cubic BaCoH6K [F-43m, #216], rubidium dopant on a potassium site, 1/8 substitution by DD-RSH-CAM => computed max. energy gap near EF 6.459 eV, computed highest occupied to lowest unoccupied eigenvalue gap 6.459 eV
SnGe3Se3Te(010) surface [Cm, No. 8], 4.1 Å thick layer by hybrid DFT (HSE06) => ionisation energy 5.2 eV
ZrTiMoPd [F-43m], (110) surface, 4.5 Å film by DFT (PBEsol) => DOS within ~0.2 eV of EF 0.760 states/eV per atom
La2Ni2SbP [P-6m2, No. 187], point defect Pt_Ni (next to 3 Sb), on 1 of 8 sublattice sites by DFT (r2SCAN) => DOS within ~0.4 eV of EF 0.494 states/eV per atom
Sc4Ga2O(100) surface [I4/mmm, No. 139], 8.4 Å thick layer by DFT (r2SCAN) => DOS within ~0.2 eV of EF 0.696 states/eV per atom
Ba2PdPH(010) surface [P2_1/m, No. 11], 4.4 Å thick layer by DFT (r2SCAN) => electron affinity χ 1.1 eV
CoAu2In2 [P3m1] by HISS (remark: doubtful) => cell spin magnetic moment 12.04 μB
Y8Ge5Te [I-4, No. 82], point defect Pb_Ge (site 1 of 2), on 1 of 10 sublattice sites by TM => DOS within ~0.4 eV of EF 0.694 states/eV per atom
6H-perovskite Ba3CaRu2O9, neutral point defect Ca_i, 30-site supercell by DFT (PBEsol) (remark: not the ground state; doubtful: a missing or small moment may come from starting with too little spin, or none) => computed highest occupied to lowest unoccupied eigenvalue gap 0.000 eV
IrSn2 [Fm-3m, No. 225] by r2SCAN+SOC => DOS within ~0.4 eV of EF 0.395 states/eV per atom
Ag4Te3SeS2 [Cm, No. 8] by PET-OMat-S (machine-learned potential) => vt (polycrystal) 1.130 km/s, θD from elastic constants 127.3 K
TiV2MoO6 [R3], Sc substituting for Ti, 1 in 4 by DFT (PBEsol) (remark: doubtful: the cell isn't fully relaxed) => cell spin magnetic moment 7.489 μB, largest local magnetic moment (spin contribution) 1.476 μB